First-principles data

We ran DFT-LDA on monoclinic Li2Ba2ZrSeS4 (#12) (remark: doubtful: it includes the strain energy of another functional's geometry) and found that its formation enthalpy is -1.82 eV/atom. When orthorhombic Zn5Hg2S6Se (#44) is calculated with GGA-PBEsol, the formation enthalpy is -0.62 eV/atom. We ran GGA-PBEsol on Y3CoNi2 (P4/mmm) and found that its formation enthalpy is -0.28 eV/atom. When tetragonal NbRh2Al3 (#123) is calculated with optPBE-vdW, the formation enthalpy is -0.81 eV/atom. We ran r²SCAN on HfNbCN (I41md) and found that its formation enthalpy is -1.26 eV/atom. When rhombohedral Ta2W3Mn (#166) is calculated with AM05 (remark: doubtful: it includes the strain energy of another functional's geometry), the formation enthalpy is 0.05 eV/atom. We ran OFR2 on tetragonal ZrIn2Ga (#139) and found that its formation enthalpy is -0.38 eV/atom. We ran AM05 on hexagonal Cs3AgO (#194) (remark: doubtful: it includes the strain energy of another functional's geometry) and found that its formation enthalpy is -0.56 eV/atom. When D019 Ti3In is calculated with GGA-PBEsol, the formation enthalpy is -0.17 eV/atom. When tetragonal Cr8Al3C (#89) is calculated with BEEF-vdW, the formation enthalpy is 0.29 eV/atom. We ran DFT-LDA on Ca2ZnTe3 (P-3m1) and found that its formation enthalpy is -1.10 eV/atom. When tetragonal Sc3Li2Zn (#123) is calculated with vdW-DF-cx (remark: doubtful: it includes the strain energy of another functional's geometry), the formation enthalpy is 0.03 eV/atom. We ran MACE-MPA-0 (machine-learned potential) on trigonal TaTi2SiC4 (#156) and found that its formation enthalpy is -0.13 eV/atom. We ran optB86b-vdW on IrRh2Al3 (Cmmm) and found that its formation enthalpy is -1.03 eV/atom. When rhombohedral MgCdO2 (#160) is calculated with RPA@r2SCAN, the formation enthalpy is -2.01 eV/atom. We ran BEEF-vdW on tetragonal MgZr6Al (#123) and found that its formation enthalpy is -0.14 eV/atom. We ran DFT-LDA on Rb2ZrClI4Br (I4mm) and found that its formation enthalpy is -1.71 eV/atom. When orthorhombic CsRb3TeSe (#24) is calculated with N12, the formation enthalpy is -0.89 eV/atom. We ran revTPSS on Ru2Si (P-62m) (remark: doubtful: it includes the strain energy of another functional's geometry) and found that its formation enthalpy is -0.35 eV/atom. When trigonal CsScW2O8 (#164) is calculated with HSE, the formation enthalpy is -2.57 eV/atom. We ran DFT-LDA on orthorhombic Cd2HgZnSTe3 (#38) and found that its formation enthalpy is -0.32 eV/atom. When tetragonal TlInSeBr6 (#82) is calculated with DFT-LDA, the formation enthalpy is -0.71 eV/atom. When monoclinic Cs2OsO2Br4 (#12) is calculated with r²SCAN, the formation enthalpy is -1.39 eV/atom. We ran PET-OMat-S (machine-learned potential) on rhombohedral CdAlSbSe (#160) and found that its formation enthalpy is -0.42 eV/atom.